Calculated properties

| Crystal | Theory | Remark | Top optical phonon [cm⁻¹] |
|---|---|---|---|
| Cu3Au-type TiIr3 | vdW-DF2 | without LO-TO splitting | 164 |